[DFT (PBEsol)] CaIrO3-type NaMgF₃: cell parameter a = 2.998 Å, b-axis length = 10.04 Å, lattice parameter c = 7.343 Å, D_calc = 3.135 g/cm3, mean distance to the closest neighbouring atom = 2.049 Å, mean nearest-neighbour (NN) distance of sodium for a coordination number of 8 = 2.427 Å [measured: NaMgF3 (neighborite, Pnma): density 3.03 g/cm³ (measured specific gravity)]
[DFT (PBE)] TiNb (space group #65): cell parameter a = 3.262 Å, b-axis length = 4.630 Å, lattice parameter c = 4.641 Å, D_calc = 6.669 g/cm3, mean distance to the closest neighbouring atom = 2.832 Å, separation of the closest pair of atoms = 2.832 Å
[DFT (PBEsol)] MoNi (space group #123): cell parameter a = 2.609 Å, lattice parameter c = 3.741 Å, D_calc = 10.08 g/cm3, mean distance to the closest neighbouring atom = 2.609 Å, separation of the closest pair of atoms = 2.609 Å
[DFT (PBEsol)] Ga₃P₂As (space group #119): cell parameter a = 3.896 Å, lattice parameter c = 16.52 Å, D_calc = 4.584 g/cm3, mean distance to the closest neighbouring atom = 2.375 Å, separation of the closest pair of atoms = 2.365 Å
[DFT (PBE)] SiC₂N₄ (space group #224): cell parameter a = 6.684 Å, D_calc = 1.202 g/cm3, mean distance to the closest neighbouring atom = 1.277 Å, mean nearest-neighbour (NN) distance of silicon for a coordination number of 4 = 1.685 Å
[DFT (PBEsol)] ordered AlP₀.₇₅Sb₀.₂₅ (space group #160), point defect Fe_Al (site 4 of 4), 1 of 16 replaced: cell parameter a = 3.946 Å, lattice parameter c = 39.43 Å, average distance from the dopant site to its 4 nearest neighbors = 2.323 Å, ΔV_atom/V_atom = -1.040 %
[DFT (PBEsol)] CdZnO2 (space group R3m), Al substituting for Cd, 1 in 7: cell parameter a = 3.344 Å, lattice parameter c = 16.61 Å, average distance from the dopant site to its 4 nearest neighbors = 1.789 Å, ΔV_atom/V_atom = -2.795 %
[DFT (PBEsol)] NaLiAsPN₄ (space group #82), point defect O_N, 1 of 16 replaced: cell parameter a = 4.971 Å, lattice parameter c = 7.138 Å, average distance from the dopant site to its 2 nearest neighbors = 1.758 Å, ΔV_atom/V_atom = 1.174 %